[HSE06 + one-dimensional multiphonon theory] rutile GeO₂, Co_Ge, total magnetic moment 2 μB for q = -1 and 3 μB for q = -2, metastable configuration at q = -1 (remark: a lower electronic state was found; other routes probably dominate; such values missed their lab check badly, and real capture can be far faster): electron-capture cross section of the -1 charge state at 300 K, direct multiphonon process = 1.5e-21 cm², electron-capture cross section of the -1 charge state at 150 K, direct multiphonon process = 6.9e-22 cm², electron-capture cross section of the -1 charge state at 450 K, direct multiphonon process = 1.8e-21 cm², nonradiative electron capture coefficient at 300 K, direct multiphonon emission, for a center initially in charge state -1 = 3.3e-14 cm³/s, activation energy of the electron capture cross-section near 300 K, charge state -1 = 0.02 eV
[DD-r2SCAN + one-dimensional multiphonon theory with HSE06 coupling] monoclinic InGaZnO₄ (P2/m, monoclinic), (N_O + Sn_In) complex, cation-ordered, In site with 6 O neighbours (mean 2.19 Å) and O site with 3 In + 1 Zn neighbours (mean 2.12 Å), moment 2 μB in charge state +2 and 1 μB in charge state +1, metastable configuration at charge +1 (remark: one charge is never the lowest (negative U); the pair isn't bound at some charges; from an extrapolated curve; such values missed their lab check badly, and real capture can be far faster): hole-capture cross section of the +1 charge state at 300 K, direct multiphonon process = 3.5e-18 cm²
[r2SCAN + one-dimensional multiphonon theory with HSE06 coupling] wurtzite GaN (P6₃mc, hexagonal), (O_N + Hᵢ) complex, total magnetic moment 1 μB for q = +1 and 0 μB for q = 0, metastable configuration at q = 0 (remark: one charge is never the lowest (negative U); the pair isn't bound at some charges; one charge would lose its carrier to a band; such values missed their lab check badly, and real capture can be far faster): electron-capture cross section of the +1 charge state at 300 K, direct multiphonon process = 7.6e-16 cm², hole-capture cross section of the 0 charge state at 300 K, direct multiphonon process = 2e-22 cm²
[HISS + one-dimensional multiphonon theory with HSE06 coupling] hexagonal La₂O₃, Ge_La, total magnetic moment 1 μB for q = 0 and 0 μB for q = -1, metastable configuration at q = 0 (remark: one charge is never the lowest (negative U); depends on where the coupling is taken; such values missed their lab check badly, and real capture can be far faster): electron-capture cross section of the 0 charge state at 300 K, direct multiphonon process = 1.6e-20 cm²
[HISS + one-dimensional multiphonon theory with HSE06 coupling] beta-Ga2O3 (C2/m), interstitial H next to interstitial O, net spin 1 μB at charge +2 and 0 μB at charge +1 (remark: the pair isn't bound at some charges; the host also self-traps holes; other routes probably dominate; the repulsion is overstated; such values missed their lab check badly, and real capture can be far faster): hole-capture cross section of the +1 charge state at 300 K, direct multiphonon process = 4.7e-22 cm²
[HISS + one-dimensional multiphonon theory with HSE06 coupling] tetragonal SrTiO₃ (I4/mcm, tetragonal), Tc_Ti, net magnetization 1 μB (q = +2), 2 μB (q = +1) (remark: depends on the cell's size; may include a distortion of the host itself; from an extrapolated curve; other routes probably dominate; such values missed their lab check badly, and real capture can be far faster): electron-capture cross section of the +2 charge state at 300 K, direct multiphonon process = 7.8e-20 cm²
[HISS + one-dimensional multiphonon theory with HSE06 coupling] Si-I, Cd_Si, net magnetization 2 μB (q = 0), 1 μB (q = -1) (remark: the spin is unsure; from an extrapolated curve; such values missed their lab check badly, and real capture can be far faster): electron-capture cross section of the 0 charge state at 300 K, direct multiphonon process = 4e-22 cm²
[HSE06 + one-dimensional multiphonon theory] alpha-quartz SiO₂, (Zr_Si + Zr_Si) complex, total magnetic moment 0 μB for q = 0 and 1 μB for q = -1, metastable configuration at q = -1 (remark: the same atoms are lower as another defect; the pair isn't bound at some charges; one vibration describes it poorly; such values missed their lab check badly, and real capture can be far faster): electron-capture cross section of the 0 charge state at 300 K, direct multiphonon process = 7.6e-18 cm², electron-capture cross section of the 0 charge state at 150 K, direct multiphonon process = 5.2e-20 cm², electron-capture cross section of the 0 charge state at 450 K, direct multiphonon process = 5.1e-17 cm², nonradiative electron capture coefficient at 300 K, direct multiphonon emission, for a center initially in charge state 0 = 1.3e-10 cm³/s, activation energy of the electron capture cross-section near 300 K, charge state 0 = 0.14 eV
[HSE06 + one-dimensional multiphonon theory] wurtzite ZnO, vanadium on the Zn site, net magnetization 0 μB (q = +3), 1 μB (q = +2) (remark: other routes probably dominate; the repulsion is overstated; such values missed their lab check badly, and real capture can be far faster): hole-capture cross section of the +2 charge state at 300 K, direct multiphonon process = 1.1e-24 cm², hole-capture cross section of the +2 charge state at 450 K, direct multiphonon process = 6.7e-24 cm², hole capture coefficient C_p at 300 K by direct multiphonon capture, initial charge state +2 = 9.8e-18 cm³/s
[HSE06 + one-dimensional multiphonon theory] cubic Y₂O₃ (Ia3̄, cubic), Sb_Y, Y site with O coordination number 6 and average bond distance 2.28 Å, supercell moment 1 μB for charge +1, 0 μB for charge 0 (remark: one charge is never the lowest (negative U); the host also self-traps holes; depends on where the coupling is taken; such values missed their lab check badly, and real capture can be far faster): hole-capture cross section of the 0 charge state at 300 K, direct multiphonon process = 8.4e-19 cm², hole-capture cross section of the 0 charge state at 150 K, direct multiphonon process = 1.6e-19 cm², hole-capture cross section of the 0 charge state at 450 K, direct multiphonon process = 4.2e-18 cm², hole capture coefficient C_p at 300 K by direct multiphonon capture, initial charge state 0 = 5.8e-12 cm³/s, thermal activation energy of σ_p near 300 K, hole capture by the defect in charge state 0 = 0.09 eV
[HSE06 + one-dimensional multiphonon theory] cubic InP (F4̄3m, cubic), Na_In, net magnetization 1 μB (q = -1), 0 μB (q = -2) (remark: from an extrapolated curve; such values missed their lab check badly, and real capture can be far faster): electron-capture cross section of the -1 charge state at 300 K, direct multiphonon process = 1.4e-19 cm², electron-capture cross section of the -1 charge state at 150 K, direct multiphonon process = 1.2e-21 cm², electron-capture cross section of the -1 charge state at 450 K, direct multiphonon process = 1.4e-18 cm², nonradiative electron capture coefficient at 300 K, direct multiphonon emission, for a center initially in charge state -1 = 5.9e-12 cm³/s, activation energy of the electron capture cross-section near 300 K, charge state -1 = 0.16 eV
[HSE06 + one-dimensional multiphonon theory] zircon (ZrSiO₄), Hᵢ, total magnetic moment 1 μB for q = 0 and 0 μB for q = -1, metastable configuration at q = 0 (remark: one charge is never the lowest (negative U); one vibration describes it poorly; such values missed their lab check badly, and real capture can be far faster): electron-capture cross section of the 0 charge state at 300 K, direct multiphonon process = 1.7e-15 cm², electron-capture cross section of the 0 charge state at 150 K, direct multiphonon process = 1.7e-15 cm², electron-capture cross section of the 0 charge state at 450 K, direct multiphonon process = 1.9e-15 cm², nonradiative electron capture coefficient at 300 K, direct multiphonon emission, for a center initially in charge state 0 = 9.5e-09 cm³/s, activation energy of the electron capture cross-section near 300 K, charge state 0 = 0.01 eV
[DD-r2SCAN + one-dimensional multiphonon theory with HSE06 coupling] cubic Sc₂O₃, F_O, net magnetization 0 μB (q = +1), 1 μB (q = 0) (remark: from an extrapolated curve; other routes probably dominate; such values missed their lab check badly, and real capture can be far faster): electron-capture cross section of the +1 charge state at 300 K, direct multiphonon process = 1.1e-14 cm²
[HISS + one-dimensional multiphonon theory with HSE06 coupling] wurtzite AlN (P6₃mc, hexagonal), As_Al, net magnetization 0 μB (q = 0), 1 μB (q = -1) (remark: one charge is never the lowest (negative U); the carrier changes its orbital on the way; from an extrapolated curve; depends on where the coupling is taken; such values missed their lab check badly, and real capture can be far faster): electron-capture cross section of the 0 charge state at 300 K, direct multiphonon process = 5.7e-15 cm²
[r2SCAN + one-dimensional multiphonon theory with HSE06 coupling] bixbyite In₂O₃ (Ia3̄, cubic), Re_In, In site with O coordination number 6 and average bond distance 2.19 Å, supercell moment 0 μB for charge +4, 1 μB for charge +3 (remark: from an extrapolated curve; other routes probably dominate; depends on where the coupling is taken; such values missed their lab check badly, and real capture can be far faster): electron-capture cross section of the +4 charge state at 300 K, direct multiphonon process = 5.7e-18 cm²
[r2SCAN + one-dimensional multiphonon theory with HSE06 coupling] beta-Si3N4 (P63/m), C on Si's site next to a vacancy of N, on the N site with 3 Si neighbours at a mean 1.73 Å, net spin 1 μB at charge 0 and 0 μB at charge -1, in a metastable form at charge -1 (remark: depends on where the coupling is taken; such values missed their lab check badly, and real capture can be far faster): electron-capture cross section of the 0 charge state at 300 K, direct multiphonon process = 1.6e-14 cm²
[r2SCAN + one-dimensional multiphonon theory with HSE06 coupling] 4H-SiC (P63mc), Si on C's site next to interstitial F, on the quasi-cubic site of C, net spin 1 μB at charge +2 and 0 μB at charge +1, in a metastable form at charge +1 (remark: one charge is never the lowest (negative U); the carrier changes its orbital on the way; one charge would lose its carrier to a band; such values missed their lab check badly, and real capture can be far faster): hole-capture cross section of the +1 charge state at 300 K, direct multiphonon process = 2.9e-20 cm²
[r2SCAN + one-dimensional multiphonon theory with HSE06 coupling] alpha-Al₂O₃, Hg_Al, net magnetization 2 μB (q = +1), 1 μB (q = 0) (remark: the carrier changes its orbital on the way; from an extrapolated curve; such values missed their lab check badly, and real capture can be far faster): hole-capture cross section of the 0 charge state at 300 K, direct multiphonon process = 2.2e-16 cm²
[HISS + one-dimensional multiphonon theory with HSE06 coupling] rock-salt MgO, Au_Mg, net magnetization 1 μB (q = +2), 2 μB (q = +1) (remark: the spin is unsure; a lower electronic state was found; from an extrapolated curve; other routes probably dominate; such values missed their lab check badly, and real capture can be far faster): hole-capture cross section of the +1 charge state at 300 K, direct multiphonon process = 4.1e-22 cm²
[HSE06 + one-dimensional multiphonon theory] rutile (TiO₂), Fe_Ti, net magnetization 3 μB (q = +1), 4 μB (q = 0) (remark: one charge is never the lowest (negative U); the spin is unsure; a lower electronic state was found; depends on the cell's size; from an extrapolated curve; other routes probably dominate; such values missed their lab check badly, and real capture can be far faster): electron-capture cross section of the +1 charge state at 300 K, direct multiphonon process = 3.5e-22 cm², electron-capture cross section of the +1 charge state at 150 K, direct multiphonon process = 3.2e-23 cm², electron-capture cross section of the +1 charge state at 450 K, direct multiphonon process = 3.1e-21 cm², nonradiative electron capture coefficient at 300 K, direct multiphonon emission, for a center initially in charge state +1 = 4.3e-15 cm³/s, activation energy of the electron capture cross-section near 300 K, charge state +1 = 0.13 eV
[r2SCAN + one-dimensional multiphonon theory with HSE06 coupling] monoclinic HfO2 (P21/c), C on O's site next to a vacancy of O, on the O site with 4 Hf neighbours at a mean 2.20 Å and the O site with 3 Hf neighbours at a mean 2.08 Å, net spin 0 μB at charge +2 and 1 μB at charge +1, in a metastable form at charge +1 (remark: it has rearranged away from the named sites; one charge is never the lowest (negative U); one vibration describes it poorly; from an extrapolated curve; near or past the s-wave limit, so it only shows fast capture; such values missed their lab check badly, and real capture can be far faster): electron-capture cross section of the +2 charge state at 300 K, direct multiphonon process = 3.1e-13 cm²
[DD-r2SCAN + one-dimensional multiphonon theory with HSE06 coupling] m-ZrO₂, Ni_Zr, net magnetization 1 μB (q = -1), 2 μB (q = -2) (remark: the host also self-traps holes; from an extrapolated curve; near or past the s-wave limit, so it only shows fast capture; depends on where the coupling is taken; such values missed their lab check badly, and real capture can be far faster): hole-capture cross section of the -2 charge state at 300 K, direct multiphonon process = 6.3e-15 cm²
[DD-r2SCAN + one-dimensional multiphonon theory with HSE06 coupling] sinoite (Si₂N₂O), P_Si, total magnetic moment 1 μB for q = -2 and 0 μB for q = -3, metastable configuration at q = -2 (remark: it has rearranged away from the named sites; one charge is never the lowest (negative U); other routes probably dominate; the repulsion is overstated; such values missed their lab check badly, and real capture can be far faster): electron-capture cross section of the -2 charge state at 300 K, direct multiphonon process = 3.1e-23 cm²
[r2SCAN + one-dimensional multiphonon theory with HSE06 coupling] rhombohedral perovskite LaAlO₃, vanadium on the Al site, net magnetization 0 μB (q = +2), 1 μB (q = +1) (remark: depends on where the coupling is taken; such values missed their lab check badly, and real capture can be far faster): hole-capture cross section of the +1 charge state at 300 K, direct multiphonon process = 1.7e-20 cm²
[DD-r2SCAN + one-dimensional multiphonon theory with HSE06 coupling] ordered Hf₀.₅Zr₀.₅O₂ (Pc, monoclinic), Nᵢ, net magnetization 1 μB (q = -2), 0 μB (q = -3) (remark: one charge is never the lowest (negative U); the same atoms are lower as another defect; such values missed their lab check badly, and real capture can be far faster): electron-capture cross section of the -2 charge state at 300 K, direct multiphonon process = 7.5e-23 cm²
[r2SCAN + one-dimensional multiphonon theory with HSE06 coupling] h-BN (P6₃/mmc, hexagonal), C_N, net magnetization 0 μB (q = +1), 1 μB (q = 0) (remark: one charge would lose its carrier to a band; such values missed their lab check badly, and real capture can be far faster): hole-capture cross section of the 0 charge state at 300 K, direct multiphonon process = 1.6e-18 cm²
[DD-r2SCAN + one-dimensional multiphonon theory with HSE06 coupling] zinc-blende ZnSe (F4̄3m, cubic), Hᵢ, net magnetization 1 μB (q = 0), 0 μB (q = -1) (remark: one charge is never the lowest (negative U); one vibration describes it poorly; such values missed their lab check badly, and real capture can be far faster): electron-capture cross section of the 0 charge state at 300 K, direct multiphonon process = 5.2e-15 cm²